Calculated properties

r2SCAN+rVV10//rev-vdW-DF2 predicts that the reaction Rh(cod)(Cp)* → Rh(cyclo[CCHCHCHCH])(cod)* + H* on Rh(111) precovered with 7.6 O per nm² (1.57 nm² cell, cod: 1,5-cyclooctadiene) (remark: the same calculation in rev-vdW-DF2 missed its lab check on clean surfaces' barriers; the layer rearranges into a higher form than its reference, and a lower one may exist; the layer has a lower arrangement that the search missed; the search may have missed a lower arrangement of the layer; the slab's lower magnetic state isn't used) has an intrinsic activation energy of the surface step, from the adsorbed reactant of 0.56 eV.
optB88-vdW//rev-vdW-DF2 predicts that H2O(ads) → OH(ads) + H(ads) on Mo(110) at a N(CH3)2 precoverage of 4.5 nm⁻² (1.12 nm² surface supercell) (remark: the same calculation in rev-vdW-DF2 missed its lab check on clean surfaces' barriers; the layer rearranges into a higher form than its reference, and a lower one may exist) has an intrinsic activation energy of the surface step, from the adsorbed reactant of 0.38 eV and a reverse Ea relative to isolated adsorbed products of 1.84 eV.